Computed values

| formula | space group | case | functional | remark | result |
|---|---|---|---|---|---|
| trigonal FrLi₃S₂ | P-3m1 | +2% biaxial strain in (10-10), no Poisson relaxation | GGA-PBEsol | without LO-TO splitting | highest-frequency Γ mode without LO–TO splitting 652 cm-1 |
| monoclinic PtV₂S₄Se₂ | C2/m | - | r2SCAN+D3(BJ) | - | density of states within about 0.2 eV of the Fermi energy 0.208 states/eV per atom |
| rhombohedral Nb₄C₃ | R3m | - | PET-OMat-S (machine-learned potential) | - | formation energy -0.51 eV per atom |
| orthorhombic TiNbRu₃Ga | Amm2 | - | MACE-MPA-0 (machine-learned potential) | - | min. optical phonon freq. at Γ (imag. as negative) 123.2 cm-1 |
| Ti6Nb4CoPd | I4/mmm | +1.5% biaxial strain in the (110) plane, other dimensions held | MACE-MPA-0 (machine-learned potential) | - | total energy per atom referenced to zero strain 6.240 meV per atom; average in-plane normal stress (+ tensile, − compressive) 3.897 GPa |
| trigonal Hf₂TiSe₃Te₃ | P3m1 | - | PBEsol+DMFT | - | largest screened d-shell local moment in the paramagnetic phase 0.102 μB; max. d-shell μ_inst 1.525 μB; quasiparticle mass enhancement 1.094 |
| ScAgTiS4 | Imma | - | HSE06 hybrid DFT | - | calculated minimum vertical band gap 0.642 eV |
| BaSrIn4O8 | P-31m | - | r2SCAN meta-GGA | - | calculated minimum vertical band gap 1.735 eV |
| Sc3Au2Sn3 | P-62m | - | GGA-PBEsol | - | bulk modulus K 92 GPa |
| tetragonal Al₄NAs₂Bi | I-4 | - | DFT-LDA | - | density of states within about 0.2 eV of the Fermi energy 0.110 states/eV per atom |
| trigonal CGe₂Si₅ | P3m1 | - | GGA-PBEsol | without LO-TO splitting | highest-frequency Γ mode without LO–TO splitting 627 cm-1 |
| orthorhombic Ti₂NbGe₆ | C222 | - | AM05 | - | density of states within about 0.2 eV of the Fermi energy 0.348 states/eV per atom |
| Ga5P3AsSb | R3m | - | GGA-PBEsol | - | formation energy -0.28 eV per atom |
| triclinic AuInTe₂ | P1 | under biaxial strain of +1.6% in the (001) plane | MS0 | - | average in-plane normal stress (+ tensile, − compressive) 0.706 GPa |
| trigonal ordered Cd₃BeSe₂.₅Te₁.₅ | P3m1 | - | PET-OMat-S+D3(BJ) (machine-learned potential) | - | bulk modulus K 48 GPa |
| Ba2AuSb | Fm-3m | +1.5% biaxial strain in the (001) plane | TM | - | total energy per atom referenced to zero strain 3.402 meV per atom; average in-plane normal stress (+ tensile, − compressive) 1.095 GPa |